Calculated properties

wurtzite ZnO (P63mc), N on O's site, neutral, 1 unpaired electron, 1e20 defects/cm³
functional: HSE06 (partly with r2SCAN force constants) + T-matrix and Boltzmann transport
remark: the same calculation in r2SCAN missed its lab check; leaves out scattering by the defect's spin or reorientation; the change in the bonds probably reaches beyond the atoms calculated
average defect scattering rate of 1.5 THz phonons from mass contrast alone: 0.00064 ns⁻¹
average defect scattering rate of 2 THz phonons from mass contrast alone: 0.0019 ns⁻¹
average defect scattering rate of 3 THz phonons from mass contrast alone: 0.014 ns⁻¹
average defect scattering rate of 4 THz phonons from mass contrast alone: 0.015 ns⁻¹

bixbyite diindium trioxide (Ia3̄), La substituting for In, C2-symmetric In site, charge +2, no free-carrier scattering, 1e20 defects/cm³
functional: PBEsol (partly with r2SCAN force constants) + T-matrix and Boltzmann transport
remark: the same calculation in r2SCAN missed its lab check on dopants that give free carriers; rough, as an atom is too loosely held to be harmonic
average defect scattering rate of 0.5 THz phonons from mass contrast alone: 0.00076 ns⁻¹
average defect scattering rate of 1 THz phonons from mass contrast alone: 0.013 ns⁻¹
average defect scattering rate of 1.5 THz phonons from mass contrast alone: 0.074 ns⁻¹
average defect scattering rate of 2 THz phonons from mass contrast alone: 0.30 ns⁻¹
average defect scattering rate of 3 THz phonons from mass contrast alone: 2.6 ns⁻¹
average defect scattering rate of 4 THz phonons from mass contrast alone: 4.8 ns⁻¹